We ran DD-PBE0 on HSE06 geometries on the Ga_Al–Cl_O complex in α-Al₂O₃ (space group R3̄c, no. 167) (charge 0, spin 1/2, about C1 symmetry, nucleus: Ga with 3 O at 1.90 to 2.03 Å and 1 Cl at 2.43 Å, part of the defect and with the most spin) (remark: this charge is never the stable one) and found that its e²qQ/h for ⁶⁹Ga is 40.1 MHz and its Voronoi atomic spin population ρ is 0.456 electrons.
We ran RPBE//rev-vdW-DF2 on AlH₂(N(CH₃)₃)(ads) → AlH(N(CH₃)₃)(ads) + H(ads) on Ni₂Al₃(101̄1) (Al-terminated) (remark: this method puts whole depositions too far uphill) and found that its ΔE_r (each adsorbed species calculated separately) is -0.23 eV.
When Ce-substituted cubic SrTiO₃ (Pm-3m) ([Ce] = 2.1×10²¹ cm⁻³, 12.5% of Ti sites) (periodic array of neutral dopants, at the undoped r2SCAN lattice) is calculated with r2SCAN meta-GGA (remark: not checked against measurements; forms that distort the whole host were lower), the mean stress-free linear lattice strain is 1.747 %, the relative change in lattice parameter per unit dopant concentration is 8.33 Å3 and the calculated lattice-strain contribution to the doping-induced band gap change is -0.117 eV.
When the etch step (*Ge)2(*GeH)Ge(OH) + H2O(g) + H2O(g) → (*Ge)2Ge(OH)2 + *GeH2 + H2O(g) (H2O breaking the Ge-Ge dimer bond, with a second H2O as the proton's relay) on Ge(100)-(2×1), with one OH and one H on each dimer, and every OH on the same side of the row (at the Ge that starts bonded to O at 1.80, Ge at 2.44, Ge at 2.45 and Ge at 2.51 Å, whose 2.51 Å bond breaks, 1.28 nm² cell) is calculated with rev-vdW-DF2//r²SCAN+rVV10 (remark: not checked against measurements), the simultaneous adsorption energy of both reactant molecules (below zero when bound) is -1.32 eV, the E_rxn (non-interacting products minus non-interacting reactants) is -0.08 eV, the reaction energy ΔE_r (free reactants to adsorbed products, desorption excluded) is -0.62 eV and the energy required to desorb the volatile reaction product is 0.54 eV.
When the etch reaction GaF3(s) + 3 HBr(g) → GaBr3(g) + 3 HF(g) of GaF₃ in its bulk form (space group R-3c) is calculated with rev-vdW-DF2//r²SCAN+rVV10 (remark: only r2SCAN+rVV10 has a lab check's verdict), the overall reaction energy per atom removed is 0.69 eV.
We ran HSE06 hybrid DFT on V_O + H near the interface of o-Hf₀.₅Zr₀.₅O₂(100) on amorphous SiO₂ (5.9 Å into the orthorhombic Hf0.5Zr0.5O2 from interface 1) (remark: one site in one model; this method missed its lab check) and found that its isotropic hyperfine coupling constant A_iso of the 91Zr nucleus with the most spin density, charge state 0 is 31.5 MHz.
When P on Ge's site in alpha-quartz GeO2 (space group P3121) (charge +1, C2 symmetry, local vibrational mode: the 5th highest of 9, in a phonon gap) is calculated with r2SCAN meta-GGA, the tilt of the defect P atom's oscillation direction away from the c-axis is 86 °.
When an O atom (neighbours Ga at 1.91 Å (which has 4 O), In at 2.12 Å (5 O), In at 2.21 Å (5 O), In at 2.31 Å (6 O); 2.32 Å from the defect) at an O vacancy (charge 0; the missing O was bonded to 4 In; nearest metals In at 1.7 Å, In at 1.9 Å, In at 2.3 Å, In at 2.4 Å and Ga at 3.5 Å) in amorphous In-Ga-O with In:Ga = 2:1 is calculated with r2SCAN meta-GGA (remark: not checked against measurements; a learned potential made the glass; it may ionize in a larger cell; with the core hole its sign may differ), the O 1s binding energy shift in the initial-state approximation, relative to the O mean in the pristine film is 0.23 eV and the initial-state O 1s core-level shift (CLS) from the same atom's binding energy in the pristine structure is 0.60 eV.
When an In atom (bonded to 6 O; 2.48 Å from the defect) at an O vacancy (charge +2; the missing O was bonded to 3 In and 1 Zn; nearest metals In at 2.3 Å, In at 2.3 Å, Zn at 2.5 Å, In at 2.5 Å and Ga at 3.4 Å) in amorphous 3:2:1 indium-gallium-zinc oxide is calculated with LAK on r²SCAN geometries (remark: such values missed their lab check, which had only other elements; a learned potential made the glass; includes a lasting rearrangement of the glass), the ¹¹⁵In quadrupolar coupling constant C_Q is 254 MHz.
When one Ta atom on free-standing monolayer 1H-MoS2 with one S vacancy in the upper face, at 4% biaxial tension is calculated with RPBE on r²SCAN+rVV10 geometries (remark: not checked against measurements; from below, a trap on the path costs more to leave; leaving the opening costs more), the top-to-bottom penetration barrier (E_b) from the as-landed adsorbed state is 2.39 eV and the activation energy for passing through the sheet from below, starting from the landing site is 0.57 eV.
We ran r2SCAN meta-GGA on a Ga atom (bonded to 4 O; 3.52 Å from the defect) at interstitial H (charge -1; as H on metal; nearest metals Zn at 1.6 Å, Zn at 1.7 Å, Ga at 2.8 Å, Ga at 3.3 Å and Zn at 3.4 Å) in amorphous Ga-Zn-O with Ga:Zn = 1:1 (remark: such values missed their lab check; a learned potential made the glass; usually not the lowest form at this charge; includes a lasting rearrangement of the glass) and found that its C_Q(⁷¹Ga) is 19.3 MHz and its electric field gradient asymmetry parameter is 0.18.
When the reaction Al(CH3)3(g) → Al(CH3)2* + CH3* (dissociative adsorption; Al(CH3)2 goes to the N atom and CH3 to the In atom) at two bonded surface atoms (bare In and bare N) on bare InN(112̄0) (1.40 nm² cell) is calculated with r²SCAN+rVV10, the ΔE_ZPE of adsorption, prior to reaction is 0.09 eV and the zero-point energy correction to the reaction energy from the separated reactants to the product is 0.06 eV.
When the W-decorated Σ3(112)/[11̄0] STGB in fcc-Rh (substituting for Rh, 2.83 solute atoms per nm²) is calculated with PBEsol + Landauer transport (remark: the same calculation in r2SCAN missed its lab check on pure metals' clean boundaries; the solute hardly binds there; the solute's site lies off the boundary plane; may not be converged), the solute contribution to the specific grain boundary resistance is 0.070 fΩ m², the area-specific resistance is 0.456 fΩ m², the mean reflection coefficient for electrons is 51.2 % and the area-normalized Landauer conductance is 1.123 ×10¹⁵ S/m².
When ZnTe (F-43m) with N on 1.56% of the Te sites (2.8×10²⁰ cm⁻³) (periodic array of neutral dopants, at the undoped r2SCAN+rVV10 lattice, no spin-orbit coupling) is calculated with TASK on r²SCAN geometries (remark: not checked against measurements), the depth of E_F below the valence-band edge for rigid undoped-host bands with the same hole count is 0.104 eV and the Fermi-level density of states N(E_F) for the same number of holes in rigid host bands is 4.1e+21 per eV per cm³.
We ran ωB97M-V/SMD//B3LYP-D4 on the aqueous cleavage of the B-O bond of [BF3-OSiH3]⁻ (a cluster model of borosilicate glass) by acid hydrolysis with H3O⁺ (3 further explicit waters, etchant at 1 mol/L, direct path with no adduct) (remark: this method missed its lab check) and found that its Gibbs free energy barrier at 25 °C (largest rise from the reactants or any preceding minimum) is 100.4 kJ mol⁻¹, its decadic logarithm of the Eyring–Polanyi rate per bond in s⁻¹ at 25 °C with etchant at 1 mol dm⁻³ is -4.8 and its base-10 logarithm of the second-order rate constant per bond in L/(mol·s) from the Eyring equation at 25 °C and infinite dilution is -4.8.
We ran rev-vdW-DF2//r²SCAN+rVV10 on the reaction Ga* + Hdmae(g) → Ga(dmae)* + H* (on O) (dmae = 2-dimethylaminoethoxide) at a top Ga atom (originally bonded to 3 O) on bare (010) face of beta-phase Ga₂O₃ (1.37 nm² cell) (remark: not checked against measurements; the surface is metastable, as it has a lower form) and found that its ΔE_rxn for the ligand-uptake step is -3.73 eV.
We ran PBE0-D3(BJ)//ωB97X-D3(BJ) on the gas-phase protolysis Ru(Me-amd)2(CO)2 + HCl → Ru(Me-amd)Cl(CO)2 + HMe-amd (HMe-amd: N,N'-dimethylacetamidine, Me-amd: N,N'-dimethylacetamidinate) (remark: the same calculation in ωB97M-V missed its lab check on activation energies; DFT didn't confirm the whole path) and found that its enthalpy change at 298 K from the separated reactants to the singlet activated complex of step 2 of 2 is -23.3 kJ mol⁻¹.
When the reaction SiH3Cl* → SiH2Cl* + H* on Si-terminated PtSi(011) (axes b < a < c) precovered with 4.4 PF3 per nm² (1.58 nm² cell) is calculated with harmonic transition-state theory on r²SCAN+rVV10//rev-vdW-DF2 (remark: the same calculation in rev-vdW-DF2 missed its lab check on clean surfaces' barriers; the layer rearranges into a lower form than its reference; the layer has a lower arrangement that the search missed; counts from the reactant's rearranged layer; the search may have missed a lower arrangement of the layer), the log10 of the forward rate constant in s⁻¹ at 200 °C is 11.6, the log10 of the forward rate constant in s⁻¹ at 300 °C is 11.5 and the log10 of the forward rate constant in s⁻¹ at 400 °C is 11.5.
When Sr_Hf in orthorhombic HfO₂ (space group Pca2₁, no. 29) (net spin 1 μB at charge -1 and 0 μB at charge -2) is calculated with r2SCAN meta-GGA (remark: one charge is never the lowest (negative U); such values missed their lab check), the effective vibrational energy ħΩ of the charge -1 state along the -1/-2 configuration coordinate is 25 meV, the lattice relaxation energy in charge state -2, starting from the relaxed structure of charge state -1 is 1.36 eV, the Huang–Rhys factor in charge state -2, starting from the geometry of charge state -1 is 39, the effective vibrational energy ħΩ of the charge -2 state along the -1/-2 configuration coordinate is 30 meV and the emission bandwidth at 0 K for electron capture by a center of charge -1 is 0.60 eV.
We ran DFT-LDA on wurtzite ZnO with Ce on 2.08% of the cation sites and compensating vacancies on 2.08% of the cation sites (stress-free, one quasi-random Zn46CeO48 cell, single domain) (remark: the same calculation in r2SCAN+rVV10 missed its lab check) and found that its piezoelectric coefficient d33 is 11.6 pm/V, its piezoelectric coefficient d31 is -5.6 pm/V, its piezoelectric coefficient d15 is -11.2 pm/V and its effective piezoelectric coefficient d33,f of a clamped film along c is 6.19 pm/V.
When HfO₂ + 12.5 at.% Sc + 6.25 at.% Mo (cation basis), orthorhombic Pbca, antipolar (stress-free, one quasi-random Hf26Sc4Mo2O64 cell) is calculated with r²SCAN+rVV10, the V per cation is 32.65 Å3.
When the gas-phase dissociative ionization e⁻ + TiF3(NMe2) → TiF3 + NMe2⁺ (rearranged) + 2 e⁻ is calculated with CCSD(T)//ωB97X-D3(BJ) (remark: not checked against measurements; some of this molecule's thresholds have a large triples correction), the thermodynamic threshold (T = 0 K) is 9.12 eV.
We ran r2SCAN meta-GGA on an O atom (bonded to 1 In and 2 Ga; 3.10 Å from the defect) at an O vacancy (charge 0; the missing O was bonded to 3 Ga; nearest metals Ga at 1.7 Å, Ga at 2.2 Å, Ga at 2.2 Å, Ga at 3.4 Å and Ga at 3.5 Å) in amorphous In-Ga-O with In:Ga = 1:5 (remark: such values missed their lab check; a learned potential made the glass; includes a lasting rearrangement of the glass) and found that its ¹⁷O quadrupole coupling C_Q (eQV_zz/h) is 3.51 MHz and its electric field gradient asymmetry parameter is 0.64.
We ran HSE06 hybrid DFT on an N vacancy near the interface of Si₃N₄ on the polar faces of GaN (3.7 Å into the amorphous Si3N4 from interface 2, the N face, (000-1), of GaN against Si3N4, at a site bonded to 3 Si) (remark: one site in one model; includes a wider rearrangement of the stack; not converged with the cell's size; this method missed its lab check) and found that its +3/+2 trap level above the GaN valence band edge is 1.09 eV, its CTL (+3/+2) depth below the GaN CBM is 2.12 eV, its thermodynamic transition level ε(+3/+2) relative to the valence band maximum of amorphous Si₃N₄ is 0.70 eV, its (+3/+2) charge transition level below the CBM of amorphous Si₃N₄ is 3.74 eV, its +2/+1 trap level above the GaN valence band edge is 1.11 eV and its CTL (+2/+1) depth below the GaN CBM is 2.10 eV.
We ran r²SCAN+rVV10 on the band of the antisymmetric Ga-N stretch of N bonded to three Ga and Hf (the 3rd highest in wavenumber of 3 such; one mode per cell) at the reacting site after the step HfCl4 → HfCl3* + Cl* on pristine GaN(101̄0) (1.0 nm² cell) (remark: the product may have lower forms; less sure, as it couples to atoms that were held) and found that its ω_harm is 556 cm-1.
We ran r2SCAN meta-GGA on Ru_Al in cubic AlMo₃ (space group Pm3̄n, no. 223) (remark: not checked against measurements) and found that its solution energy of Ru relative to bulk Ru and bulk Al is 1.74 eV.
We ran rev-vdW-DF2 on subsurface interstitial N under the Si-terminated TaSi2(10-12) surface (the most weakly bound atom of an adsorbed layer of 4.9 N atoms/nm² (5 per cell), with the others left on the surface, most stable site up to 2.15 Å deep) and found that its lowest of the three vibrational frequencies of N (host atoms fixed) is 391 cm-1, its vibrational wavenumber of N in the frozen host (intermediate mode of three) is 497 cm-1 and its largest of the three nitrogen vibration frequencies in the rigid-lattice approximation is 656 cm-1.
When Al on Sc's site next to a vacancy of Sc in cubic Sc2O3 (space group Ia-3) (charge 0, C1 symmetry, local vibrational mode: the 2nd highest of 2 found about its light atoms, mostly of atoms other than the defect's Al and O) is calculated with HSE06 at r²SCAN's lattice (remark: its lab check passed, but had no case like this; may lie within the host's longitudinal optical band), the harmonic vibrational wavenumber is 731 cm-1.
When C on N's site next to Si on Al's site in wurtzite AlN (space group P63mc) (charge +1, Cs symmetry) is calculated with r2SCAN meta-GGA, the C-Si bond distance at the defect site is 1.823 Å, the average Si–N bond length over 3 bonds to the defect Si is 1.784 Å and the total spin magnetic moment is 1 μ_B.
When solid Tl(C12H28NP2S2) (C12H28NP2S2 has SMILES CC(C)P(=S)(N=P([S-])(C(C)C)C(C)C)C(C)C) (molecular crystal, space group P-1, 2 formula units per primitive cell) is calculated with rev-vdW-DF2 (remark: this method missed its lab check on differences between like compounds), the ZPE correction to the sublimation energy is -2.3 kJ mol⁻¹.
When the Hᵢ–Sc_Hf complex in ordered Hf₀.₅Zr₀.₅O₂ (space group Pc, no. 7) (net spin 1 μB at charge +1 and 0 μB at charge 0, in a metastable form at charge +1) is calculated with HSE06 hybrid DFT (remark: the host itself traps this carrier about as well), the transition level ε(0/+) measured from the VBM is 0.50 eV and the transition level ε(0/+) measured down from the CBM is 5.12 eV.
We ran r²SCAN on an unrelaxed geometry taken from a crystal on gaseous Cr(C7H5F3)(C7H5N) (C7H5F3 has SMILES FC(F)(F)c1ccccc1, C7H5N has SMILES N#Cc1ccccc1) (from the crystal with space group P21/c, 4 formula units per primitive cell) and found that its S = 1 state energy relative to S = 0 is 138 kJ mol⁻¹ and its S = 2 state energy relative to S = 0 is 354 kJ mol⁻¹.